Calculated properties

Formula	Symmetry	Theory	Result
CrHfSi$_2$	Pbam	r2SCAN meta-GGA	density of states at the Fermi level with spin-orbit coupling 0.42 per eV per atom; atomisation energy per atom including spin-orbit effects 5.24 eV atom⁻¹
AlPt$_2$La$_2$	C2/c	r2SCAN meta-GGA	density of states at the Fermi level with spin-orbit coupling 0.66 per eV per atom; atomisation energy per atom including spin-orbit effects 5.43 eV atom⁻¹
Pt$_2$NiMg	P4/mmm	r2SCAN meta-GGA	density of states at the Fermi level with spin-orbit coupling 0.60 per eV per atom; atomisation energy per atom including spin-orbit effects 4.64 eV atom⁻¹
Y$_2$CuGeBi	P6$_3$/mmc	r2SCAN meta-GGA	density of states at the Fermi level with spin-orbit coupling 0.23 per eV per atom
Au2MnAl	Fm-3m	r2SCAN meta-GGA	density of states at the Fermi level with spin-orbit coupling 0.34 per eV per atom
IrZr$_8$	I4/mmm	r2SCAN meta-GGA	density of states at the Fermi level with spin-orbit coupling 1.38 per eV per atom; atomisation energy per atom including spin-orbit effects 5.81 eV atom⁻¹
Ta$_2$TiScC$_4$	P2/m	r2SCAN meta-GGA	density of states at the Fermi level with spin-orbit coupling 0.20 per eV per atom; atomisation energy per atom including spin-orbit effects 7.63 eV atom⁻¹
Ir6Zn5Ge	Cmmm	r2SCAN meta-GGA	density of states at the Fermi level with spin-orbit coupling 0.35 per eV per atom